Calculated properties

Formula, Case, Functional, Remark, Mean bond length in cation layer 1 (counted from the face with the higher vacuum level) [Å], Mean bond length in cation layer 2 (counted from the face with the higher vacuum level) [Å], Mean bond length in cation layer 3 (counted from the face with the higher vacuum level) [Å], Mean bond length in cation layer 4 (counted from the face with the higher vacuum level) [Å]
vacuum-separated Hf0.5Zr0.5O2 (110) slab containing 4 cation planes and constructed from the nonpolar orthorhombic structure (space group Pbcn), "indexed on a 5.0 × 5.7 × 5.2 Å cell, Hf and Zr in alternate planes, with 3 H2O taken up on each face per 39 Å² cell", r2SCAN+rVV10, not checked against measurements; it may have no barrier to the lower form; some molecules are loosely bound and turn easily; sensitive to the arrangement of H; only metastable, 2.086, 2.090, 2.092, 2.106